Computed values

Crystal; Symmetry; System; expt.; Functional; Remark; Result
MgCdTe2; P-4m2; -; -; r2SCAN meta-GGA; -; "density 4.714 g/cm^3; mean NN distance 2.813 Å; unit-cell parameter a 4.611 Å; lattice parameter c 12.99 Å; mean distance between the tellurium site and the 4 closest atoms 2.820 Å"
As2GaN3; P3m1, #156; -; -; r2SCAN meta-GGA; -; mean atomic volume 16.5 Å3/atom
CeFe2Si2; I4/mmm; -; -; r2SCAN meta-GGA; without LO-TO splitting; top zone-centre optical mode 432 1/cm
scheelite-type calcium molybdate; -; under biaxial strain of +2% in the (110) plane; unstrained CaMoO4 (powellite, I41/a): refractive index = 1.97 (at 589 nm, anisotropic crystal); DFT (PBEsol); -; "softest optical mode frequency at q = 0 (negative if unstable) 100.6 1/cm; ⟨ε∞⟩ 4.000; isotropically averaged refractive index n(λ → ∞) 2.000"